compound	space group	system	theory	net magnetic moment [μB per atom]
Fe3Pt2Ni5	C2/m	+4.5% biaxial strain in the (001) plane	DFT (PBEsol)	1.2